| compound | system | theory | remark | result |
|---|---|---|---|---|
| gaseous MoOBr | name: bromooxomolybdenum | ωB97X-D3(BJ) | - | stockholder (Hirshfeld) charge on Mo 0.57 e; stockholder (Hirshfeld) charge on O -0.34 e; stockholder (Hirshfeld) charge on Br -0.23 e; Hirshfeld spin density on Mo 2.92; Hirshfeld spin density on O 0.01; Hirshfeld spin density on Br 0.07 |
| gaseous MoO(OEt) | name: ethoxooxomolybdenum | ωB97X-D3(BJ) | - | stockholder (Hirshfeld) charge on Mo 0.58 e; charge from Hirshfeld population analysis on the lone O bound to the central Mo -0.40 e; ethoxide ligand charge (Hirshfeld) -0.18 e; Hirshfeld spin density on Mo 2.90; Hirshfeld ρ_s of the terminal O at the central Mo 0.03; Hirshfeld spin population of the ethoxide ligand 0.07 |
| gaseous MoCl4I⁻ | triplet, anion of: tetrachloroiodomolybdenum | ωB97X-D3(BJ) | - | stockholder (Hirshfeld) charge on Mo 0.48 e; minimum Hirshfeld charge on a single Cl atom -0.38 e; highest Hirshfeld charge on any Cl atom -0.23 e; stockholder (Hirshfeld) charge on I -0.40 e; Hirshfeld spin density on Mo 1.64; lowest integrated spin density on a single Cl atom (Hirshfeld partitioning) 0.05 |
| gaseous Mo(NtBu)(NH2)⁺ | triplet, cation of: amido(tert-butylimido)molybdenum | ωB97X-D3(BJ) | - | stockholder (Hirshfeld) charge on Mo 0.93 e; total Hirshfeld charge of the NC(CH₃)₃ imido fragment 0.09 e; Hirshfeld group charge q(NH2) of the amido ligand -0.02 e; Hirshfeld spin density on Mo 2.09; Hirshfeld spin population summed over the atoms of the tert-butylimido (NtBu) ligand -0.14; Hirshfeld spin density on the amido ligand 0.05 |
| gaseous MoCpCl2 | name: dichloro(cyclopentadienyl)molybdenum | ωB97X-D3(BJ) | - | stockholder (Hirshfeld) charge on Mo 0.51 e; cyclopentadienyl Hirshfeld charge q(Cp) 0.09 e; Hirshfeld charge q(Cl) per atom -0.30 e; Hirshfeld spin density on Mo 2.46; Hirshfeld spin on Cp 0.22; Hirshfeld spin on each Cl 0.16 |
| gaseous Mo(allyl)3⁻ | singlet, anion of: tris(allyl)molybdenum | ωB97X-D3(BJ) | - | stockholder (Hirshfeld) charge on Mo 0.47 e; least positive Hirshfeld charge on one allyl ligand -0.59 e; most positive Hirshfeld charge on one allyl ligand -0.42 e |
| gaseous Mo(PhEt)(CO)3⁺ | doublet, cation of: tricarbonyl(ethylbenzene)molybdenum | ωB97X-D3(BJ) | - | stockholder (Hirshfeld) charge on Mo 0.36 e; Hirshfeld charge on the ethylbenzene ligand 0.54 e; lowest Hirshfeld charge on any carbonyl ligand 0.03 e; most positive Hirshfeld charge on a single CO ligand 0.04 e; Hirshfeld spin density on Mo 0.64; Hirshfeld spin population on the ethylbenzene ligand 0.12 |
| gaseous MoO2Cl(OiPr)⁺ | doublet, cation of: chloro(isopropoxo)dioxomolybdenum | ωB97X-D3(BJ) | the ion is at best metastable | stockholder (Hirshfeld) charge on Mo 1.01 e; Hirshfeld charge per terminal O on the central Mo atom -0.25 e; stockholder (Hirshfeld) charge on Cl -0.06 e; q_Hirshfeld(OiPr) 0.55 e; Hirshfeld spin density on Mo -0.02; Hirshfeld spin density on each terminal O of the central Mo atom 0.03 |